DFT results

| compound | system | method | remark | stable defect charge from VBM to CBM of amorphous InGa3Zn2O8 [e] |
|---|---|---|---|---|
| V_O with 2 added H near the a-HfO2/a-InGa3Zn2O8 interface | 0.2 Å deep in a-HfO2, measured from interface 1 | r²SCAN | one site in one model; shallow levels aren't counted; the passivant doesn't stay bonded at the defect | 4 |
| interstitial hydrogen near the interface between amorphous Al2O3 and the underlying amorphous InGa3Zn2O8 | within amorphous InGa3Zn2O8, 5.5 Å off interface 2, attached to 1 O in charge state q = +1, to 2 Ga in charge state q = -1 | HSE | one site in one model; shallow levels aren't counted | 1 |